First-principles data

O interstitial near the amorphous ZrO$_{2}$/amorphous Al$_{2}$O$_{3}$ interface, host a-ZrO$_{2}$, depth from interface 1: 5.3 Å, bonded neighbors: 3 Zr at q = +2, 3 Zr at q = -2 by HISS (remark: one site in one model; not converged with the cell's size; its depth differs with its charge; the same calculation in HSE06 missed its lab check) => Fermi level above the amorphous ZrO$_{2}$ VBM at which charge states 0 and -2 have equal formation energy 2.61 eV